Simulation summary

With DFT (r2SCAN), we obtain for an O vacancy occupied by a single H atom in amorphous In-Ga-Zn-O (In:Ga:Zn = 2:1:1) (charge +1, with H bonded to In at 1.83 Å, In at 2.18 Å, In at 2.44 Å, and 2.65 Å from the nearest O) (remark: a learned potential made the glass; this method's wavenumbers just missed their lab check) a largest harmonic wavenumber of the hydrogen vibrations of 1430 1/cm and a QTAIM charge of H of -0.43 e.
Calculations on interstitial H in amorphous InGaZnO4 (cooled at 3 K/ps) (charge -1, with H bonded to In at 1.78 Å, and 2.49 Å from the nearest O) with DFT (r2SCAN) (remark: a learned potential made the glass; this method's wavenumbers just missed their lab check) yield a largest harmonic wavenumber of the hydrogen vibrations of 1490 1/cm and a QTAIM charge of H of -0.39 e.